Computed values

DFT (PBEsol) gives the neutral Al<sub>Ga</sub> defect (site 1 of 3) in ordered Sc<sub>0.25</sub>Ga<sub>0.375</sub>Al<sub>0.375</sub>N [Pm] (relative to the pure elements, supercell of 32 atoms) a defect formation enthalpy ΔH<sub>f</sub> of -1.70 eV. r2SCAN+D3(BJ)-ATM predicts that a neutral B vacancy (site 1 of 2) in ScV3B8 [P6/mmm] (48-atom cell, from the pure elements) has a defect formation enthalpy ΔH<sub>f</sub> of 2.63 eV. HSE06 hybrid DFT predicts that the neutral Zn<sub>Te</sub> defect (site 2 of 5) in Zn<sub>6</sub>SeTe<sub>5</sub> [Pm] (relative to the pure elements, supercell of 24 atoms) (remark: doubtful: it includes the strain energy of another functional's geometry) has a defect formation enthalpy ΔH<sub>f</sub> of 3.83 eV. MACE-MPA-0 (machine-learned potential) predicts that the neutral In<sub>Al</sub> defect (site 1 of 3) in ordered In<sub>0.25</sub>Al<sub>0.75</sub>N [P2<sub>1</sub>] (relative to the pure elements, supercell of 32 atoms) has a defect formation enthalpy ΔH<sub>f</sub> of 3.19 eV. r2SCAN meta-GGA predicts that a neutral Hf-on-Bi antisite in Hf3Zr3ZnBi2 [P31m] (27-atom cell, from the pure elements) has a defect formation enthalpy ΔH<sub>f</sub> of 2.69 eV. HSE06 hybrid DFT predicts that the neutral B<sub>i</sub> defect in Au<sub>2</sub>Ag<sub>3</sub> [C2/m] (Ag-rich limit, 30-atom supercell) (remark: doubtful: it includes the strain energy of another functional's geometry) has a defect formation enthalpy ΔH<sub>f</sub> of 2.26 eV. DFT (PBEsol) gives the neutral V<sub>Ge</sub> defect (site 1 of 7) in Sn<sub>3</sub>Si<sub>5</sub>CGe<sub>7</sub> [Cm] (relative to the pure elements, supercell of 48 atoms) a defect formation enthalpy ΔH<sub>f</sub> of 0.77 eV. HSE06 hybrid DFT gives the neutral La<sub>Te</sub> defect (next to 4 Ca and 2 La) in CaLa<sub>4</sub>Te<sub>5</sub> [I4/mmm] (relative to the pure elements, supercell of 50 atoms) (remark: doubtful: it includes the strain energy of another functional's geometry) a defect formation enthalpy ΔH<sub>f</sub> of 6.31 eV. DFT (PBEsol) predicts that the neutral V<sub>Mo</sub> defect (next to 8 Nb) in Nb<sub>7</sub>Mo<sub>5</sub> [Cmmm] (Mo-rich limit, 24-atom supercell) has a defect formation enthalpy ΔH<sub>f</sub> of 3.19 eV. MACE-MPA-0 (machine-learned potential) gives the neutral V<sub>S</sub> defect (site 1 of 2) in ordered La<sub>3</sub>AsSe<sub>0.5</sub>S<sub>1.5</sub> [C2/m] (relative to the pure elements, supercell of 36 atoms) a defect formation enthalpy ΔH<sub>f</sub> of 4.80 eV. HSE06 hybrid DFT gives the neutral Mo<sub>Zr</sub> defect (site 2 of 4) in HfZr<sub>4</sub>MoN<sub>6</sub> [Pm] (relative to the pure elements, supercell of 24 atoms) (remark: doubtful: it includes the strain energy of another functional's geometry) a defect formation enthalpy ΔH<sub>f</sub> of 3.75 eV. DFT (PBEsol) predicts that the neutral Si<sub>i</sub> defect in Ga<sub>3</sub>SiCN<sub>3</sub> [Pm] (relative to the pure elements, supercell of 32 atoms) has a defect formation enthalpy ΔH<sub>f</sub> of 8.00 eV.